Computed values

GaBAs2 (Pna21), interstitial H; r2SCAN, against HSE06's band edges; donor ionization energy 1.13 eV; acceptor CTL w.r.t. VBM 0.35 eV; depth of the defect's deepest level from the nearer band edge 0.35 eV; defect formation energy of interstitial hydrogen in the +1 charge state for EF at the top of the valence band 1.81 eV
orthorhombic CaO4ScY (Pnma), K interstitial (K_{i}); r2SCAN, against HSE06's band edges; donor ionization energy 0.31 eV; depth of the defect's deepest level from the nearer band edge 0.31 eV
tetragonal HgK2S4Sn (I-42m), Au substitutional on Hg (AuHg); r2SCAN+rVV10, against HSE06's band edges; donor ionization energy 1.82 eV; acceptor CTL w.r.t. VBM 1.20 eV; depth of the defect's deepest level from the nearer band edge 1.20 eV; acceptor-related photoluminescence band maximum ħω_max 1.02 eV; classical energy barrier to non-radiative capture at the defect 0.35 eV
trigonal AlBiO6W (P3), N substitutional on O (NO); r2SCAN, against HSE06's band edges; donor ionization energy 2.65 eV; EA − EV of the dopant 0.71 eV; depth of the defect's deepest level from the nearer band edge 0.71 eV